glassy AlHfO (atomic ratio Al:Hf:O = 25:12.5:62.5), sulfur-for-oxygen substitution | HSE06 (remark: this method failed its lab check; a learned potential made the glass; the carrier often lies away from the defect) | SD of the (0/-1) level above E_V over sites 0.29 eV
glassy HfSiNO (atomic ratio Hf:Si:N:O = 18.2:18.2:18.2:45.5), fluorine-for-nitrogen substitution | HSE06 (remark: this method failed its lab check in oxides; a learned potential made the glass) | SD of the (+2/+1) level above E_V over sites 0.38 eV | SD of the (+1/0) level above E_V over sites 0.88 eV | SD of the (0/-1) level above E_V over sites 0.25 eV | SD of the (+2/0) level above E_V over sites 0.59 eV | SD of the (+1/-1) level above E_V over sites 0.46 eV